Computed values

* Y2Sc8AlGaN12 in Cm: r2SCAN+rVV10 (remark: doubtful: it includes the strain energy of another functional's geometry) ΔE_mix vs. P3m1 YSc4GaN6 and P3m1 YSc4AlN6 0.165 meV/atom